Calculated properties

Compound & Space group & System & expt. & Functional & Result \\
\hline
WRu4Ir & Amm2 & -3.6% uniaxial strain along [100] & - & DFT (PBE) & average DOS within approximately ±0.2 eV of the Fermi level 0.804 states/eV per atom \\
ZrHfSiGe & Pmmm, No. 47 & - & - & TPSS & average DOS within approximately ±0.2 eV of the Fermi level 0.422 states/eV per atom; mean Fermi velocity ⟨v$_{F}$⟩ 4.254 10⁵ m/s \\
PtCu & P4/mmm, No. 123 & - & - & DFT (PBEsol) & average DOS within approximately ±0.2 eV of the Fermi level 0.897 states/eV per atom; mean Fermi velocity ⟨v$_{F}$⟩ 3.991 10⁵ m/s \\
Li$_{2}$PbNAs & P4/mmm, No. 123 & ε$_{biax}$ = -0.5% in the (001) plane & - & WC & average DOS within approximately ±0.2 eV of the Fermi level 0.567 states/eV per atom \\
Mn2As & P4/nmm & +2.4% uniaxial strain along [110] & unstrained Mn2As (tetragonal, P4/nmm): ordered moment = 3.7 μB (powder, for Mn, Mn(I) site, neutron diffraction) & DFT-LDA & average DOS within approximately ±0.2 eV of the Fermi level 0.538 states/eV per atom; spin polarisation near the Fermi level -49.92 %; maximum atom-resolved spin moment 3.165 μ_B \\
Zr$_{2}$NiP & P2$_{1}$/m, No. 11 & ε$_{biax}$ = +2.4% in the (001) plane & - & DFT (PBE) & average DOS within approximately ±0.2 eV of the Fermi level 0.819 states/eV per atom; energy difference ΔE with respect to the unstrained lattice 15.85 meV/atom; mean biaxial stress (tension positive) 6.007 GPa \\
InAlPI & P4mm & on the lattice of InGaPI & - & rev-vdW-DF2 & average DOS within approximately ±0.2 eV of the Fermi level 0.357 states/eV per atom; mean Fermi velocity ⟨v$_{F}$⟩ 5.904 10⁵ m/s \\
CoNi$_{2}$Si$_{6}$ & I4/mmm, No. 139 & - & - & WC+SOC & average DOS within approximately ±0.2 eV of the Fermi level 0.165 states/eV per atom \\
MoCoGe & P-62m & - & - & r2SCAN meta-GGA & average DOS within approximately ±0.2 eV of the Fermi level 0.550 states/eV per atom; spin polarisation near the Fermi level -25.60 %; maximum atom-resolved spin moment 1.192 μ_B \\
PtNi$_{3}$In$_{4}$ & R3, No. 146 & - & - & LDA (VWN) & average DOS within approximately ±0.2 eV of the Fermi level 0.418 states/eV per atom \\
ZrReS2Te2 & P-6m2 & at 0.5 GPa & - & rev-vdW-DF2 & average DOS within approximately ±0.2 eV of the Fermi level 0.955 states/eV per atom \\
TaWTe$_{4}$ & P$\bar{6}$m2, No. 187 & - & - & DFT (PBE) & average DOS within approximately ±0.2 eV of the Fermi level 0.515 states/eV per atom \\